Crystal  Space group  Case  Functional  Result
Ga3Al4P3As4  R3m  on the lattice of In3Al4P3As4  r2SCAN meta-GGA  mean nearest-neighbor separation 2.480 Å; average distance from the Ga site to its 4 nearest neighbors 2.499 Å
Mg3BN3  P63/mmc  +3% uniaxial strain along [1-100]  DFT (PBEsol)  strain energy per atom 3.702 meV/atom; uniaxial normal stress (compression negative) 3.282 GPa
LaSc2Al3  P4/mmm  -  DFT-LDA  volume 20.6 Å³/atom
Y4N2Br5Cl  Cm  -  DFT (PBEsol)  compression modulus 19 GPa